| crystal | symmetry | case | method | remark | result |
|---|---|---|---|---|---|
| beta-silicon nitride | - | As-on-Si substitution, defect charge -3, off-center As resembling an interstitial next to a vacancy, scattering by free carriers excluded, 1e20 defects per cm³, mean over crystal directions | r²SCAN + T-matrix and Boltzmann transport | this method missed its lab check on dopants that give free carriers; the defect's scattering is probably a little low; this method makes the pure crystal's conductivity far too high | 300 K lattice thermal conductivity with phonon MFPs boundary-limited to 20 nm 14.8 W/(m·K); 300 K lattice thermal conductivity with phonon MFPs boundary-limited to 100 nm 24.5 W/(m·K); 300 K lattice thermal conductivity with phonon MFPs boundary-limited to 1000 nm 37.5 W/(m·K) |
| WBr₅(ads) on Si-terminated t-WSi₂(112) (Br precoverage = 5.6 nm⁻²) | - | lateral cell area: 1.24 nm² | rev-vdW-DF2 | this method missed its lab check on clean surfaces; the surface itself rearranges; the layer rearranges into a higher form than its reference, and a lower one may exist; the layer has a lower arrangement that the search missed | adsorption energy, with more negative values meaning stronger binding -0.45 eV |
| the reaction HCOOH* → HCO* + OH* on Ru(0001) precovered with 2.5 acac per nm² | - | 1.59 nm² cell, acac: acetylacetonate | RPBE//rev-vdW-DF2 | the clean surface's cell may differ in width; the top lies below the separated reactants or products | ΔΔE_TS (covered − clean, each vs. gas phase) 0.01 eV |
| CH₃N(C)CHCNC(a) → CH₃N(C)CHC(a) + CN(a) on the cobalt (0001) surface | - | - | r²SCAN+rVV10//rev-vdW-DF2 | not checked against measurements | reaction energy at infinite separation of the adsorbed species -0.55 eV |
| SiO2 on Si3N4 | - | N dangling bond (backed by two Si) with Se in place of the N (charge +1; spin moment 1 μB; 4.2 Å into the amorphous Si3N4 from the interface; nearest its centre are Se at 0.0 Å, Si at 2.2 Å and Si at 2.3 Å) in a stack | PBEsol on HSE06 geometries | atoms' shifts narrowly missed their lab check; one small model of the interface | initial-state Si 2p binding energy shift due to the defect, for a single atom 2.2 Å from the defect centre 0.51 eV; initial-state Si 2p binding energy shift due to the defect, for a single atom 2.3 Å from the defect centre 0.97 eV; initial-state N 1s binding energy shift due to the defect, for a single atom 2.5 Å from the defect centre 0.94 eV; initial-state N 1s binding energy shift due to the defect, for a single atom 2.8 Å from the defect centre 0.55 eV; initial-state N 1s binding energy shift due to the defect, for a single atom 2.9 Å from the defect centre 0.82 eV; initial-state N 1s binding energy shift due to the defect, for a single atom 3.0 Å from the defect centre 0.72 eV |
| amorphous In-Ga-O with In:Ga = 1:1 | - | O atom (bonded to 2 In and 1 Ga; 3.85 Å from the defect) at an O vacancy (charge +2; the missing O was bonded to 2 In and 2 Ga; nearest metals Ga at 2.0 Å, Ga at 2.1 Å, In at 2.4 Å, In at 2.5 Å and Ga at 3.2 Å) | LAK on r²SCAN geometries | such values missed their lab check; a learned potential made the glass | nuclear quadrupole coupling constant C_Q of ¹⁷O 4.45 MHz |
| amorphous In-Ga-Zn oxide (In:Ga:Zn = 3:2:1) | - | O atom (bonded to 2 In, 1 Ga and 1 Zn; 3.56 Å from the defect) at interstitial H (charge +1; as a hydroxyl; nearest metals In at 2.5 Å, In at 2.5 Å, In at 2.6 Å, In at 3.1 Å and Ga at 3.3 Å) | r²SCAN | not checked against measurements; a learned potential made the glass; without the cell's charged background, about 0.2 eV higher per unit of positive charge; with the core hole its sign may differ | initial-state ΔBE(O 1s) vs. the O mean in the defect-free film 0.39 eV; change in the atom's initial-state O 1s binding energy on introducing the defect 0.02 eV |
| cubic calcium fluoride | - | O-on-F substitution paired with a F vacancy defect, charge state -1, C_2v symmetry | HSE06 at r²SCAN's lattice | - | interatomic distance d_O–Ca from the defect O, averaged over 4 adjacent Ca atoms 2.217 Å |
| GaP:O (F-43m, N_O = 7.7×10²⁰ cm⁻³, 3.12% of P sites) | - | neutral dopants arranged periodically, fixed undoped r2SCAN cell, without spin-orbit interaction | TASK on r²SCAN geometries | not checked against measurements | M_tot per dopant 0.85 μB; local magnetization on O -0.02 μB; spin moment on the atoms adjacent to O 0.27 μB |
| aqueous species Pb(C₂H₃N₃)₂(H₂O)₃²⁺ | - | roughly square pyramidal, singlet, ligand bound by 2 ring N, protonated at ring N ×2; ligand, in any protonation state: 1,2,4-triazole | ωB97M-V/SMD//B3LYP-D4 with 12 explicit outer waters | - | total IAO charge on the outer water molecules 0.25 e |
| Sb substitution for Si at the Si-terminated NiSi₂(111) ∥ O-terminated α-quartz SiO₂(0001) CSL interface | - | solute coverage 1 atom per 0.88 nm², 7:4 coincidence cell, 19.1° rotation, SiO₂ strained 2.4% and 2.4% | RPBE | the same calculation in r2SCAN missed its lab check; an idealized interface, with no sites tried inside the SiO2; the partner has distorted; the fracture surfaces are metastable; the conductor would break within itself first; the bare oxygen-rich face may have a lower form | Rice-Wang change in work of separation per solute atom, solute on the NiSi₂ fracture surface (negative if embrittling) -0.65 eV |
| freestanding ZrO₂ membrane with (001) faces and 6 cation layers, derived from the polar oIII polymorph (Pca2_1) | - | polar c axis, 1 HCl adsorbed on each surface per 27 Å² cell, surfaces labeled by the as-cut polarization | r²SCAN on r²SCAN+rVV10 geometries | not checked against measurements; the film left that phase as it relaxed, and what it became depends on the search | surface excess energy per unit area relative to the parent crystal and gaseous HCl at 0 K, averaged over both sides 0.285 J m⁻²; relative energy (references: bulk monoclinic P21/c and free HCl, 0 K) 129.2 meV per cation |
| Cr adatom on Pd(111) | - | - | GGA-PBEsol | the same calculation in r2SCAN+rVV10 missed its lab check on metal adatoms | adsorption energy relative to the free atom (negative = bound) -3.444 eV |
| gaseous RuI2(CO)2 | - | name: dicarbonyldiiodoruthenium | binary-encounter-Bethe (BEB) theory on G0W0 levels//ωB97X-D3(BJ) | not checked against measurements | Maxwellian-averaged ionization rate coefficient at an electron temperature of 2 eV 1.2e-15 m³/s; Maxwellian-averaged ionization rate coefficient at an electron temperature of 3 eV 7.7e-15 m³/s; Maxwellian-averaged ionization rate coefficient at an electron temperature of 5 eV 4.2e-14 m³/s; Maxwellian-averaged ionization rate coefficient at an electron temperature of 10 eV 1.8e-13 m³/s |
| product complex for the gas-phase abstraction reaction NiCl₂ + GeH₃ → NiCl + GeH₃Cl | - | doublet state | r²SCAN-D4//ωB97X-D3(BJ) | not checked against measurements | enthalpy change from the free reactants at 298 K -143.3 kJ mol⁻¹ |
| heavily magnesium-doped GaAlAs₂ (P-4m2) with 12.5% aluminum-site substitution (1.4×10²¹ cm⁻³) | - | ordered alloy, neutral dopants in a periodic supercell, undoped r2SCAN lattice parameters, without SOC | HSE06 on r²SCAN geometries | not checked against measurements | VBM position above EF in the charged, jellium-compensated undoped cell with the same hole count 0.297 eV |
| zircon-type ZrSiO₄ | - | Brᵢ diffusion, path: the lowest for long-range travel along one line, charge +1 | r²SCAN | not checked against measurements | activation barrier for hopping 0.31 eV |
| cubic scandium oxide | Ia3̄ | Ta interstitial defect | DD-RSH-CAM | - | shortest Ta–O separation, defect charge +5 1.94 Å; shortest Ta–O separation, defect charge +4 1.99 Å; shortest Ta–O separation, defect charge +3 2.05 Å; shortest Ta–O separation, defect charge +2 2.14 Å; shortest Ta–O separation, defect charge +1 2.16 Å; shortest Ta–O separation, defect charge 0 2.19 Å |
| Mg3CdTe4 | P-43m | S on Te's site, an ordered alloy | DD-RSH-CAM | - | only stable charge state 0.00 e |
| gas-phase reaction Rh(C₂H₄)₂(acac) + HBr → RhH(C₂H₄)₂(acac)Br | - | acac: acetylacetonate | transition-state theory with Eckart tunneling on PBE0-D3(BJ)//ωB97X-D3(BJ) | the same calculation in ωB97M-V missed its lab check on rates; part of the path wasn't followed, so the barrier may be higher; may be far slower at low pressure | log10 k at 100 °C (high-pressure limit, k in cm³ molecule⁻¹ s⁻¹) -17.3; log10 k at 200 °C (high-pressure limit, k in cm³ molecule⁻¹ s⁻¹) -16.4; log10 k at 300 °C (high-pressure limit, k in cm³ molecule⁻¹ s⁻¹) -15.9; log10 k at 400 °C (high-pressure limit, k in cm³ molecule⁻¹ s⁻¹) -15.4 |
| amorphous In-Ga-Zn oxide (In:Ga:Zn = 5:1:6) | - | O atom (bonded to 2 In and 2 Zn; 3.01 Å from the defect) at an O vacancy with one H 2.7 Å away (charge -1; as H on metal; the missing O was bonded to 1 In and 3 Zn; the metals nearest to the vacant site are Zn at 1.6 Å, Zn at 1.8 Å, In at 2.0 Å, Zn at 2.2 Å and Zn at 3.1 Å) | LAK on r²SCAN geometries | such values missed their lab check; a learned potential made the glass; it may ionize in a larger cell; metals trap two of the electrons, and in HSE06 such forms are almost never as stable as charge +1 | nuclear quadrupole coupling constant C_Q of ¹⁷O 1.93 MHz |
| Mo(110), with half a layer of O in threefold hollows (2×1) | - | O atom (in C9H21O3Ti; bonded to C and Ti, and to Mo of the surface) of reacted Ti(OiPr)4 (split into C9H21O3Ti (on Mo and O) and C3H7O (on Mo)), coverage 0.55 per nm² | r²SCAN on r²SCAN+rVV10 geometries | other products may be lower | Bader effective charge of oxygen in the ground state -1.18 e; q_Bader(O) with the core hole (hole charge included) -0.75 e; extra electrons in the adsorbate's Bader volumes with the core hole relative to the ground state (overestimate of charge transfer) 0.51 |
| wurtzite gallium nitride | P6₃mc | Cd-on-Ga substitution paired with a Mn-on-Ga substitution, charge -1, spin 2, about Cs symmetry, nucleus: Ga with 4 N at 1.92 to 1.96 Å, 3.2 Å from the atom with the most spin, mean of 2 alike | DD-PBE0 on HSE06 geometries | - | e²qQ/h for ⁶⁹Ga -4.71 MHz; atomic spin population (Voronoi partitioning) 0.012 electrons |
| La₂Si₂O₇ (amorphous) | - | reaction Si-O + H2 → Si-H + H-O of one molecule with one Si-O bond, one representative site: d(Si–O) = 1.61 Å, attacked Si neighbors 4 O, leaving O neighbors 1 Si + 2 La, ∠Si–O–X = 95°, 139° from this bond | r²SCAN+rVV10 | not checked against measurements; a learned potential made the glass; the search is unsure in glasses with a metal | energy of the pre-reaction complex relative to the gas-phase molecule and the bare glass 0.30 eV |
| 4H-polytype SiC(0001) with one F atom bonded to each outermost Si | - | etch step (*C)3SiF + F(g) → (*C)2SiF2 + *C• (F• breaking the Si-C back bond, from the Si side), A = 0.98 nm² per surface cell | rev-vdW-DF2//r²SCAN+rVV10 | r2SCAN+rVV10 missed its lab check on barriers; on the hexagonally stacked one of this polytype's two terraces; semilocal DFT tends to lower or remove radicals' barriers | energy barrier from the adsorbed state 0.15 eV; apparent activation barrier relative to the separated reactants 0.04 eV; reverse reaction barrier 1.58 eV |
| reaction HCl* → Cl* + H* on Ni-terminated δ-Ni2Si(100) (axes b < a < c) precovered with 3.8 SiCl per nm² | - | lateral cell area: 1.05 nm² | r²SCAN+rVV10//rev-vdW-DF2 | the same calculation in rev-vdW-DF2 missed its lab check on clean surfaces' barriers; the clean surface's value is doubtful | ΔΔE_TS (covered − clean, each vs. gas phase) -0.18 eV |
| AbbA BccB stacking configuration of a parallel GaS bilayer | - | compressive normal stress of 2 GPa across the layers, letters run bottom to top, capital letters denote anions | rev-vdW-DF2 | not checked against measurements | valence-band maximum (VBM) vs. vacuum above the slab -6.012 eV; CBM vs. vacuum (top surface) -4.104 eV |
| amorphous In-Ga-Zn oxide (In:Ga:Zn = 2:3:1) | - | O atom (bonded to 1 In and 2 Ga; 2.38 Å from the defect) at an O vacancy (charge 0; the missing O was bonded to 2 In, 1 Ga and 1 Zn; nearest metals Zn at 1.4 Å, In at 1.8 Å, In at 2.3 Å, Ga at 2.7 Å and Ga at 3.8 Å) | LAK on r²SCAN geometries | such values missed their lab check; a learned potential made the glass | nuclear quadrupole coupling constant C_Q of ¹⁷O 5.31 MHz |
| wurtzite-type Al₀.₆₇Sc₀.₃₃N(0001) capacitor with Ti-terminated TiN(111) electrodes at zero bias | - | 8 cation planes thick, ordered alloy with zigzag chains of the rarer cation, rock-salt TiN strained to fit the film, abrupt single-domain model, with W in place of the metal of the electrode's first plane at its top interface, polarized away from the top interface, at the interface that the polarization points away from | r²SCAN+rVV10 | not checked against measurements; the electrode is strained by up to 5.6%; an electrode reconstructed | N_contacts/A for Sc(film)–W(electrode) 14.5 per nm²; d_min(Sc_film–W_electrode) 2.72 Å; average Sc(film)–W(electrode) contact distance 3.20 Å |
| a bilayer of WSSe (S-W-Se from the bottom) on WSSe (Se-W-S from the bottom) in AbA BcB stacking | - | at -4% biaxial strain, sites lettered from the bottom, anions in capitals | rev-vdW-DF2 | not checked against measurements; sensitive to the choice of valence shells | d_int (distance between the layers' facing atomic planes) 3.068 Å |
| HfZrO4 | Pc | F on O's site next to Ti on Hf's site, polar orthorhombic phase, Hf and Zr in alternate (001) planes, charge -1, spin 1, on the O site with 2 Hf and 1 Zr at a mean 2.11 Å, about C1 symmetry, nucleus: Hf with 7 O at 2.06 to 2.29 Å, 3.5 Å from the atom with the most spin | r²SCAN on HSE06 geometries | - | atomic spin population (Voronoi partitioning) 0.005 electrons |
| Cu | Fm-3m | free-standing 1.14 nm thick (110) film, 9 atomic layers, with 5.5 Cl atoms/nm² adsorbed in an ordered layer on the top face, 300 K, current along [1-10] | RPBE on rescaled r²SCAN geometries | not checked against measurements | ballistic electrical conductance per unit width with a rigid -0.2 eV shift of the Fermi level 10.7 G₀/nm; ballistic electrical conductance per unit width with a rigid -0.1 eV shift of the Fermi level 12.3 G₀/nm; ballistic electrical conductance per unit width with a rigid +0.1 eV shift of the Fermi level 11.5 G₀/nm; ballistic electrical conductance per unit width with a rigid +0.2 eV shift of the Fermi level 10.9 G₀/nm |